DFT results

Crystal	Symmetry	System	Method	Distance between H and its nearest Si neighbour [angstrom]	d(H–Si) for the 2nd–4th nearest Si atoms [angstrom]
3C-SiC	F-43m	H on C's site, charge +3	r2SCAN meta-GGA	1.77	2.29